DFT results

1. CdS (P6_3mc), wurtzite-type, stretched along [2-1-10] with transverse and shear stresses relaxed to zero: r2SCAN Cd-S bond length (most elongated bond of this type) under a tensile strain of 12.5% 2.613 Å, Cd-S bond length (most elongated bond of this type) under a tensile strain of 15% 2.633 Å, Cd-S bond length (most elongated bond of this type) under a tensile strain of 15.6% 2.636 Å, Cd-S bond length (most elongated bond of this type) under a tensile strain of 16.2% 2.641 Å, Cd-S bond length (most elongated bond of this type) under a tensile strain of 17.5% 2.650 Å, Cd-S bond length (most elongated bond of this type) under a tensile strain of 19.1% 2.661 Å